r2SCAN meta-GGA predicts that Sc2Pt9Zn (P4/mmm) has an average volume of scandium atoms by Bader partitioning of 9.0 Å3, an average volume of platinum atoms by Bader partitioning of 17.5 Å3 and an average volume of zinc atoms by Bader partitioning of 9.9 Å3.
r2SCAN meta-GGA gives Y₂RhAgAl₄ (Amm2, #38) an average volume of yttrium atoms by Bader partitioning of 16.1 Å3, an average volume of rhodium atoms by Bader partitioning of 32.8 Å3, an average volume of silver atoms by Bader partitioning of 29.6 Å3 and an average volume of aluminum atoms by Bader partitioning of 14.8 Å3.